Calculated properties

WC run on orthorhombic iron disilicide, +3% (100) biaxial strain finished: calculated smallest valence-to-conduction band gap at the same k-point = 0.772 eV [experiment: unstrained FeSi2 (β, Cmce): smallest direct gap 0.89 eV (85 K, optical measurements)]
DFT-LDA run on Pd6Sc2B [Fm-3m] finished: calculated Eg = 0.00 eV